DFT results

crystal	symmetry	method	remark	E_f [eV atom⁻¹]	observed
WSeS	C2/m	PET-OMAD-S+D3(BJ) (machine-learned potential)	-	-0.8	-
tetragonal Pt3Te2	No. 139	PBE	doubtful: it includes the strain energy of another functional's geometry	-0.1	-
zinc aluminate spinel	No. 227	r2SCAN	doubtful: it includes the strain energy of another functional's geometry	-2.9	formation enthalpy -2067 kJ/mol, or -3.06 eV/atom (cubic)
orthorhombic In3PAsSb	No. 44	PBE	-	-0.2	-
NbSiAs	P4/nmm	PBEsol	-	-0.7	-
monoclinic palladium selenite	No. 11	rev-vdW-DF2	-	-0.7	-
cubic TlAgTiMg	No. 216	RPBE	doubtful: it includes the strain energy of another functional's geometry	0.1	-
HfSnO4	I41md	r2SCAN	-	-2.9	-
NiSi2	Fm-3m	PBE	-	-0.3	formation enthalpy -94.5 kJ/mol (298 K)
orthorhombic Ni6Pt3Fe2Mn	No. 25	RPBE	doubtful: it includes the strain energy of another functional's geometry	-0.2	-
orthorhombic ordered Zr0.25Ti0.75O2	No. 21	r2SCAN	doubtful: it includes the strain energy of another functional's geometry	-3.4	-
SnGeSeTe	Pm	r2SCAN	doubtful: it includes the strain energy of another functional's geometry	-0.2	-
monoclinic MoNbS4	No. 8	PBE	doubtful: it includes the strain energy of another functional's geometry	-1.0	-
orthorhombic Co3Nb2TaGe2Si	No. 38	PBEsol	-	-0.5	-
Zr2NbMoC4	C2/m	PBEsol	doubtful: it includes the strain energy of another functional's geometry	-0.7	-
monoclinic Ga2InSc2YN6	No. 8	PBEsol	-	-0.9	-